We ran harmonic transition-state theory on RPBE//rev-vdW-DF2 on the dissociation step *CHCHO → *HCO + *CH on the (111) facet of Pt and found that its log10 of the rate constant of the forward reaction in s⁻¹ at 200 °C is 3.9, its log10 of the rate constant of the forward reaction in s⁻¹ at 300 °C is 5.5, its log10 of the rate constant of the forward reaction in s⁻¹ at 400 °C is 6.6 and its lg(k_rev/s⁻¹) at 300 °C, site-normalised, unit coverages is -2.7.
When a metal with a share of the trapped electrons at an O vacancy (charge 0) in amorphous In-Ga-Zn oxide (In:Ga:Zn = 2:1:1) is calculated with LAK ΔSCF on r2SCAN geometries (remark: not checked against measurements; a learned potential made the glass; some sites may ionize in a larger cell), the Ga 2p XPS binding-energy shift from the element's average in the defect-free film (mean over 16 Ga-occupied sites) is -0.29 eV, the lower end of the range of Ga 2p binding-energy shifts ΔE_b at 16 Ga sites (zero at the Ga mean of the film without defects) is -0.65 eV, the Ga 2p core-level binding energy shift relative to the Ga average in the defect-free film (maximum over 16 sites where the atom is Ga) is 0.04 eV, the 1-standard-deviation spread of the Ga 2p XPS chemical shift over the 16 sites at which that atom is gallium is 0.20 eV, the Zn 2p XPS binding-energy shift from the element's average in the defect-free film (mean over 5 Zn-occupied sites) is 0.19 eV and the lower end of the range of Zn 2p binding-energy shifts ΔE_b at 5 Zn sites (zero at the Zn mean of the film without defects) is -0.23 eV.
When the etch reaction 1/2 Cr2O3(s) + 3 Hacac(g) → Cr(acac)3(g) + 1.5 H2O(g) of Cr2O3 (bulk) [R-3c] is calculated with ωB97M-V//r2SCAN+rVV10 (remark: only r2SCAN+rVV10 has a lab check's verdict), the overall reaction energy per removed atom is -0.41 eV.
When the reaction aniline → NHPh* + H* (dissociative adsorption) on Ru(0001) clean surface (surface cell area 1.01 nm²) is calculated with rev-vdW-DF2//r2SCAN+rVV10 (remark: not checked against measurements), the reactant adsorption energy (negative if bound) is -3.03 eV, the energy of the product relative to the separated reactants is -2.72 eV and the E(product, best site found) − E(separated reactants) is -3.02 eV.
When N replacing O (N_O) in monoclinic hafnia (Wyckoff position 4e, coordinated by 3 Hf and 1 O at an average distance of 2.19 Å) is calculated with DD-RSH-CAM (remark: a charge may not be stable; this method missed its lab check), the (+3/+4) defect level above the top of the valence band is 1.98 eV, the (+3/+4) defect level below the bottom of the conduction band is 4.80 eV, the (+2/+3) defect level above the top of the valence band is 2.05 eV, the (+2/+3) defect level below the bottom of the conduction band is 4.73 eV, the (+1/+2) defect level above the top of the valence band is 2.39 eV and the (+1/+2) defect level below the bottom of the conduction band is 4.39 eV.
We ran optB88-vdW//rev-vdW-DF2 on the reaction 31 Mo(s) + Mo(PhEt)2(g) → 16 Mo2C(s) + 10 H2(g) (PhEt: ethylbenzene) (remark: this method missed its lab check, putting depositions too far uphill) and found that its reaction energy (electronic) is -8.04 eV, its reaction free energy at 200 °C with each gas at 1 bar is -15.63 eV, its reaction free energy at 300 °C with each gas at 1 bar is -16.67 eV and its reaction free energy at 400 °C with each gas at 1 bar is -17.76 eV.
When interstitial O atom in the vicinity of the a-HfO2/a-In3GaZn2O8 interface (0.9 Å into the amorphous HfO2 from interface 1, bonded to 2 Hf + 1 O at charge +1, bonded to 1 Hf + 1 In + 1 Zn at charge -2) is calculated with HISS (remark: one site in one model; shallow levels aren't counted), the most stable defect charge state with the Fermi energy at the amorphous In3GaZn2O8 valence-band edge is 1 e and the q at E_F = E_CBM of amorphous In3GaZn2O8 is -2 e.
We ran r2SCAN+rVV10 on TiS3 (monolayer, freestanding) with N in place of one inner S atom and found that its thermodynamically stable charge state with the Fermi level at mid-gap is 0.00 e.
We ran RPBE//rev-vdW-DF2 on the reaction PO* → O* + P* on Al-terminated γ-TiAl(110) and found that its activation barrier relative to the adsorbed reactant is 0.02 eV.
When an extra H atom in amorphous WSi2 (in one cell, at the most stable site, with nearby atoms W 1.78, Si 1.79, Si 2.55 Å away, without zero-point energy) is calculated with RPBE on rescaled r2SCAN geometries (remark: not checked against measurements; a learned potential made the glass), the energy change per atom on dissolving from H2 gas into the most stable site is 0.11 eV.
When the gas-phase dissociation Rh(MeCp)(C2H4)2 → Rh(MeCp)(C2H4) + C2H4 is calculated with B2GP-PLYP-D3(BJ)//ωB97X-D3(BJ) (remark: not checked against measurements), the bond strength (BDE, 0 K) is 1.83 eV.
We ran ωB97M-V without VV10//ωB97X-D3(BJ) on gaseous Pd(CO) (name: carbonylpalladium) and found that its dipole moment is 2.46 D.
We ran r2SCAN+rVV10 on the reaction GaCH3(g) + NH2* → NH(GaH(CH3))* (insertion in a surface bond) at a surface Al atom on (0001) surface of AlN, hydrogen-terminated away from the reaction site (three-quarters of the surface atoms H-terminated, an adjacent Al among them, A = 1.00 nm² per cell) (remark: not checked against measurements; an electron probably moves on adsorption; the surface has already gained unpaired spins; the surface rearranged as it relaxed) and found that its reactant adsorption energy (negative if bound) is -1.22 eV.
When a parallel bilayer of SnSe2 on HfSe2 sliding from AbC AbC to AbC BcA stacking (sites lettered from the bottom, anions in capitals, strained to a common lattice) is calculated with r2SCAN+rVV10 (remark: not checked against measurements), the lattice parameter is 3.781 Å, the in-plane strain ε_xx = ε_yy of the HfSe2 layer is 0.87 %, the in-plane strain ε_xx = ε_yy of the SnSe2 layer is -0.91 %, the change in electrostatic potential difference across the slab (vacuum above minus vacuum below) is -42.6 mV, the switchable 2D polarization (half the absolute change in out-of-plane dipole moment per unit area) is 0.188 pC/m and the interlayer binding energy (in AbC AbC stacking) is 16.77 meV/Å².
When w-AlN with 12.5% of the cation sites occupied by Mg and 12.5% by Hf (dopants in every other c-plane only) (Al36Mg6Hf6N48 supercell, cell relaxed to zero stress, no domain walls) is calculated with r2SCAN+rVV10 (remark: not checked against measurements), the elastic constant C11 is 332 GPa, the elastic constant C12 is 135 GPa, the elastic constant C13 is 118 GPa, the elastic constant C33 is 289 GPa and the elastic constant C44 is 98 GPa.
We ran PBEsol + Boltzmann transport with a constant mean free path on B2 Mg0.5Hg0.5 (relaxed using the r2SCAN functional) (remark: the same calculation in r2SCAN missed its lab check; the mean Hall coefficient's sign depends on the scattering that is assumed) and found that its low-field Hall coefficient R_0 at T = 295 K is -0.270 ×10⁻¹⁰ m³/C.